Calculated properties

amorphous InGaZnO4 with 6.9 OH per nm², O atom (in C4H13HfN2O; bonded to H and Hf; accepting an H bond from O) of the adsorbed product of the step O-Hf(NMe2)3* + H2O → O-Hf(NMe2)2(OH)* + HNMe2 (earlier: Hf(NMe2)4 binds at O-H and loses NMe2 as HNMe2), coverage 0.86 per nm²; r²SCAN+rVV10 (remark: one small patch, and a learned potential made the glass; the surface is metastable, as it has a lower form; the product may have lower forms); length of the O–H bond: 0.96 angstrom; length of the O–Hf bond: 2.04 angstrom; H···A hydrogen-bond length (accepted from O): 1.64 angstrom; z coordinate relative to the highest non-hydrogen atom of the slab without adsorbate: -0.5 angstrom
HCHO* → CH₂* + O* on Rh(111) at a MeCp precoverage of 1.9 nm⁻², surface cell area 1.57 nm²; harmonic transition-state theory on RPBE//rev-vdW-DF2 (remark: any barrier to entering the layer is left out); base-10 logarithm of the reaction probability per incident gas molecule at 300 °C, if not blocked by the layer: -10.9
electron-impact ionization of Co(allyl)(CO)₂ in the gas phase with cleavage to Co(CO)₂⁺ + neutral allyl, leaving 2 free electrons; CCSD(T)//ωB97X-D3(BJ) (remark: not checked against measurements; a large triples correction); thermodynamic energy threshold E_thr at 0 K: 10.23 eV
diffusion of the interstitial H along the coincidence interface of C54 TiSi2(001) with Ru(0001), matched at 1:3 surface cells, rotated by 29.9°, Ru strained by 2% and 1.4%, with a the shortest axis and c the longest; r²SCAN (remark: this method missed its lab check; an idealized interface; the defect probably lies lower away from the interface); segregation energy of the defect from the TiSi₂ lattice interior (negative = trapped at the boundary): -0.11 eV
a-Al₂O₃ (7.2 OH/nm²), O atom (bonded to C and Ti, and to Al of the surface; O-C 1.45 Å, O-Ti 1.95 Å, O-surface Al 1.84 Å) of intact adsorbed Ti(OiPr)4, 0.45 nm⁻² coverage; HSE06 ΔSCF on r²SCAN+rVV10 geometries (remark: not checked against measurements; one small patch, and a learned potential made the glass; the surface is metastable, as it has a lower form; a bond of the surface opens); ΔBE of O 1s with respect to O bonded to C and Ti in isolated gas-phase titanium tetraisopropoxide: 1.13 eV
amorphous InGaZnO_x (In/Ga/Zn molar ratio 2/1/3), Ga atom (bonded to 4 O; to 5 O without the defect; 2.61 Å from the defect) at interstitial H (charge -1; as a hydroxyl; nearest metals Zn at 2.4 Å, Ga at 2.5 Å, Ga at 2.5 Å, Ga at 2.6 Å and Zn at 3.3 Å); HSE06 on r²SCAN geometries (remark: such values missed their lab check; a learned potential made the glass; metals trap two of the electrons, and in HSE06 such forms are almost never as stable as charge +1; includes a lasting rearrangement of the glass); ⁷¹Ga quadrupole coupling constant (C_Q): -12.1 MHz
amorphous InGaZnO_x (In/Ga/Zn molar ratio 3/2/1), Ga atom (bonded to 4 O; 3.55 Å from the defect) at interstitial H (charge +1; as a hydroxyl; nearest metals Ga at 2.3 Å, Zn at 2.5 Å, Ga at 2.7 Å, In at 2.7 Å and Ga at 3.0 Å); LAK on r²SCAN geometries (remark: such values missed their lab check; a learned potential made the glass); ⁷¹Ga quadrupole coupling constant (C_Q): 20.8 MHz
TaBr₅* + H* → TaBr₄* + HBr* on TaSi₂(101̄2) (Si termination, precovered with 13.8 H per nm²), surface cell area 1.53 nm²; harmonic transition-state theory on rev-vdW-DF2 (remark: this method missed its lab check on clean surfaces' barriers; it may split as it lands; the surface itself rearranges; the barrier may be too high, as the path starts above the reactants' lowest state; the layer rearranges into a higher form than its reference, and a lower one may exist; may be too fast, as any rise to the separated fragments isn't counted); log10 of the forward rate constant in site⁻¹ s⁻¹ at 200 °C and unit coverages: -1.9; log10 of the forward rate constant in site⁻¹ s⁻¹ at 300 °C and unit coverages: 0.8; log10 of the forward rate constant in site⁻¹ s⁻¹ at 400 °C and unit coverages: 2.7
W in #229, ordered alloy with Sn substituting for 1 of 16 W atoms, charge-neutral W₁₅Sn cell with Pm-3m symmetry; r²SCAN (remark: good to about 1 Å³); ΔV per Sn atom vs. the undoped host: 3.4 Å^3
β-PbF2(111), reaction Pb* + F* + HCl(g) → PbCl* + HF(g) at a top Pb atom (originally bonded to 7 F), 1.35 nm² cell; HSE06-D3(BJ)//r²SCAN+rVV10 (remark: not checked against measurements; may include a rearrangement of the surface); energy change on ligand uptake: -0.26 eV
HfSiO₄ in #141, pair made of an Al dopant on a Si site and a B dopant on a Si site, lowest-energy structure taken separately for each charge; HSE06 (remark: the supercell may bias an open shell's anisotropy; not checked against measurements); biaxial strain coefficient of the formation energy ((001) plane, tensile strain positive) in charge state -1, Fermi energy at the valence-band maximum: 15 meV/%; strain derivative of the defect formation energy for uniaxial stress along [100] (tensile strain positive), charge state -1, E_F at the VBM, minimum over defect orientations: -24 meV/%; maximum strain derivative of the defect formation energy over orientations, uniaxial tension along [100], charge state -1, Fermi level at the VBM: 38 meV/%
β-phase Si₃N₄ (0001) surface functionalized with fluorine at 6.0 atoms/nm² and NH at 6.0 groups/nm², etch step (*N)2SiF2 + HF(g) + HF(g) → (*N)SiF3 + *NH + HF(g) (HF breaking the Si-N back bond, with a second HF as the proton's relay; once the site has reacted with 1 HF; the site also has a dative bond to *NH2), 1.50 nm² surface cell; RPBE//r²SCAN+rVV10 (remark: r2SCAN+rVV10 missed its lab check on barriers; a higher saddle may lie on the way; a lower path may exist); energy barrier from the adsorbed reactants to the transition state: 2.26 eV; ΔE_TS vs. isolated reactants: 1.77 eV
Mo(C₆H₆)₂* on Mo(110); RPBE//rev-vdW-DF2 (remark: the same calculation in rev-vdW-DF2 missed its lab check); adsorption energy (negative values indicate binding): -0.15 eV
fifth transition state in the aqueous cleavage of the Si-O bond of SiF3-OSiH3 (a cluster model of SiO2) by H3PO4, 1 further explicit water, etchant at 1 mol/L, associative path; at this point: Si-O breaks; B3LYP-D4/C-PCM; length of the Si–O bond to the leaving group: 2.391 angstrom; unsigned wavenumber of the imaginary mode: 81 cm⁻¹
amorphous indium-gallium oxide (1:2 In:Ga), O atom (bonded to 2 In and 1 Ga; 2.69 Å from the defect) at interstitial H (charge +1; as a hydroxyl; nearest metals Ga at 2.2 Å, Ga at 2.4 Å, Ga at 2.5 Å, In at 2.9 Å and Ga at 3.3 Å); r²SCAN (remark: such values missed their lab check; a learned potential made the glass); nuclear quadrupole coupling constant C_Q of ¹⁷O: 5.99 MHz; EFG tensor asymmetry: 0.21
AlN, Ti dopant on an Al site, charge -1, spin 1, about C3v symmetry, nucleus: Al with 4 N at 1.85 to 1.92 Å, 2.93 Å from the atom with the most spin, mean of 3 alike; r²SCAN on HSE06 geometries (remark: the isotropic part lacks core polarization); ²⁷Al isotropic hyperfine coupling constant: 7.90 MHz; ²⁷Al anisotropic hyperfine constant b (A∥ = a + 2b): 0.34 MHz
orthorhombic Hf₀.₅Zr₀.₅O₂(100)/amorphous SiO₂ stack, Zr atom (bonded to 1 H at 2.02 Å and 6 O at 2.15 to 2.33 Å; bonded to the added H; 1.5 Å into the orthorhombic Hf0.5Zr0.5O2 from the interface) at an O vacancy with added H (charge 0; spin moment 1 μB; 0.7 Å into the orthorhombic Hf0.5Zr0.5O2 from the interface) in a stack; HSE06 ΔSCF (remark: atoms' shifts narrowly missed their lab check; one small model of the interface; the alloy is an ordered stand-in; the mean of any spin-split line); ΔBE (Zr 3d, same atom, with defect minus without): -1.62 eV
amorphous SiO2 with 4.1 OH per nm², reaction O-H* + O-Mg(OH)* → (O)2Mg* + H2O (condensation; following O-H* + MgCp2 → O-Mg(C5H5)* + CpH and then O-Mg(C5H5)* + H2O → O-Mg(OH)* + CpH; the grafted Mg is bonded to one O and two OH of the surface), 1.45 nm² cell; HSE06-D3(BJ)//r²SCAN+rVV10 (remark: one patch of a glass that a learned potential made; the starting surface has a lower form); E_LUMO − E_vac of the slab after reaction, with any gaseous byproduct removed: -1.78 eV
hydroxylated (001) surface of monoclinic ZrO₂ with 7.5 bridging OH groups per nm², O atom (in C9H21O3Ti; bonded to C and Ti; one of 2 alike) of the adsorbed product of the step O-H* + Ti(OiPr)4 → O-Ti(OiPr)3* + iPrOH, 0.93 nm⁻² coverage; r²SCAN on r²SCAN+rVV10 geometries (remark: the product may have lower forms); initial-state Bader charge of O (no core hole): -1.16 e; q_Bader(O) with the core hole (hole charge included): -0.71 e; Bader electrons gained by the adsorbate upon core-hole creation (overestimates the charge transfer): 0.21; spread of the O 1s initial-state shifts across like atoms (highest minus lowest): 0.11 eV
monoclinic As₂Se₃, I dopant on a Se site, 4e Wyckoff site, 2 As neighbours, mean distance 2.43 Å; G0W0@r²SCAN + r²SCAN+rVV10 relaxation energies (remark: not converged with the cell's size; not checked against measurements); (0/+1) thermodynamic transition level above the valence band edge: 1.24 eV
bare C54-TiSi2(001), O atom (bonded to C and Ti, and to Ti of the surface; one of 2 alike) of intact adsorbed Ti(OiPr)4, coverage 0.64 per nm²; r²SCAN on r²SCAN+rVV10 geometries (remark: the thin slab distorts; the surface is metastable, as it has a lower form); initial-state Bader charge of O (no core hole): -1.21 e; q_Bader(O) with the core hole (hole charge included): -0.75 e; Bader electrons gained by the adsorbate upon core-hole creation (overestimates the charge transfer): 0.58
H interstitial adjacent to the In-terminated InP(001)/Al₂O₃ interface, 1.5 Å into the InP from interface 2, the lower cation-terminated (001) face of InP against Al2O3, bonded to 1 P at charge +1, bonded to 2 In at charge -1; HSE06 (remark: one site in one model; shallow levels aren't counted); stable charge state q for E_F anywhere in the InP band gap: 1 e
InAlP2 in P-4m2, Nb on Al's site, with the pure elements as reservoirs; r²SCAN with HSE06 band edges (remark: not checked against measurements); ΔH_f (E_F = E_VBM + E_g/2): 1.78 eV; thermodynamically stable charge state at E_F = E_VBM + E_g/2: 0.00 e
As vacancy with added NH near the interface of Al2O3 on cation-terminated In0.5Ga0.5As(001), 2.0 Å beneath interface 1 in In₀.₅Ga₀.₅As, upper cation-terminated (001) In₀.₅Ga₀.₅As–Al₂O₃ interface; HSE06 (remark: one site in one model; one charge is only metastable; this method missed its lab check); defect transition level (+1/0) above E_V of In₀.₅Ga₀.₅As: 1.28 eV; defect transition level (+1/-1) above E_V of In₀.₅Ga₀.₅As: 1.04 eV; defect transition level (0/-1) above E_V of In₀.₅Ga₀.₅As: 0.80 eV
NH₃-mediated Ge–Si bond hydrolysis in GeH(SiH₃)₂–SiH₃ (SiGe cluster model) in water, explicit solvation by 3 extra waters, 1 molar etchant, direct channel, not via an adduct; ωB97M-V/SMD//B3LYP-D4 (remark: this method missed its lab check; the change with temperature is unreliable; ωB97M-V's barriers for Ge and SiGe are far above those from measured etch rates); Gibbs free energy barrier at 80 °C (largest rise from the reactants or any preceding minimum): 188.7 kJ/mol; log10(k_Eyring/s⁻¹) per bond at 80 °C with 1 mol/L etchant: -15.0
hydroxylated monoclinic HfO2(-111), with 2.3 terminal OH and 2.3 bridging OH per nm², N atom (in C4H12N2Zr; bonded to 2 C and Zr) of the adsorbed product of the step O-H* + O-Zr(NMe2)3* → (O)2Zr(NMe2)2* + HNMe2 (earlier: Zr(NMe2)4 binds at O-H and loses NMe2 as HNMe2), coverage 0.76 per nm²; r²SCAN ΔSCF on r²SCAN+rVV10 geometries (remark: not checked against measurements; the product may have lower forms); ΔE_b(N 1s) vs. gas-phase Zr[N(CH3)2]4 (N bonded to 2 C and Zr): -0.24 eV; nitrogen 1s binding-energy shift due to initial-state effects, relative to N bonded to 2 C and Zr in an isolated TDMAZr molecule: 0.66 eV; final-state (screening) part of the N 1s shift relative to N bonded to 2 C and Zr in gaseous Zr(NMe2)4: -0.90 eV
B2H6 adsorbed on bare Cu(100), coverage 0.99 per nm², intact; r²SCAN+rVV10; Bader net charge on the adsorbed molecule or its fragments: -0.06 e; work function shift upon adsorption: -0.37 eV
3C-SiC, Si antisite on the C site, overall spin moment 1 μB when the defect charge is +1, 0 μB when it is 0; r²SCAN (remark: this method missed its lab check); (0/+1) thermodynamic transition level above the valence band edge: 0.10 eV; (0/+1) thermodynamic transition level below the conduction band edge: 1.62 eV
WC in #187, vacancy-mediated migration of Sb, substitutional on the C site, paired with a C vacancy, chemical potentials limited by the elemental phases or spontaneous vacancy formation, competing compounds neglected; r²SCAN (remark: this method missed its lab check; diffusion in real samples may be far faster); activation energy of diffusion with equilibrium vacancies, W-rich: 6.07 eV; activation energy of diffusion with equilibrium vacancies, C-rich: 6.53 eV
Nb_3/θ-TaN(0001)-Ta (clean surface, Ta-terminated), most stable isomer lying flat on the surface; GGA-PBEsol; r_min(Nb-Nb) within the cluster: 2.52 angstrom; shortest interatomic distance to Ta in the surface: 2.67 angstrom; Bader net charge on the supported cluster (positive = electron-deficient): -0.08 e; Hirshfeld-partitioned net spin moment on the supported cluster: 0.0 μB; adhesion energy from a single-point free-cluster reference at the supported geometry (positive if bound): 13.53 eV
initially bare diamond(100), with symmetric dimers (2×1), after adsorbing 4.0 HCl per nm², removal of one surface atom as CCl(g), 1.01 nm² surface cell; HSE06//r²SCAN+rVV10 (remark: not checked against measurements; an upper bound; r2SCAN+rVV10's magnetism here may be an artefact); removal energy at the easiest site found, with any ligands taken from the surface: 8.90 eV
amorphous indium-gallium oxide (1:1 In:Ga), O atom (bonded to 1 In and 2 Ga; 3.20 Å from the defect) at interstitial H (charge +1; as a hydroxyl; nearest metals Ga at 2.4 Å, Ga at 2.7 Å, In at 2.8 Å, In at 2.8 Å and In at 2.8 Å); r²SCAN (remark: such values missed their lab check; a learned potential made the glass); nuclear quadrupole coupling constant C_Q of ¹⁷O: 5.42 MHz; EFG tensor asymmetry: 0.69